DFT results

crystal; case; theory; remark; result
(111) surface of silicon with every outermost atom terminated by a single hydrogen atom; etch step (*Si)SiI3 + HI(g) → *SiH + SiI4(g) (HI breaking the last Si-Si back bond), simulation cell of 1.15 nm²; r2SCAN+rVV10; -; length of the newly formed Si–H bond in the product 1.49 Å
Si0.5Ge0.5(100)-(2×1) surface, each dimer atom capped by one Cl; etch step H(g) → H (on the site's own Si), with the surface's Si-Ge parted (the first reaction of H• near the Si-Ge back bond of (*Ge)(*GeCl)(*Si)SiCl), surface area of 1.22 nm² per cell; r2SCAN+rVV10; one random arrangement of the alloy; length of the newly formed Si-H bond in the product 1.48 Å